Compound, Symmetry, Theory, Result
Pd14ZnBi, P4/mmm, r2SCAN, "colour parameter L* 84; color coordinate a* 2; b* (CIELAB color) 4; CIE 1976 a,b chroma 5"
GaAuBa2, R3m, r²SCAN+rVV10, DOS(E_F) 0.65 per eV per atom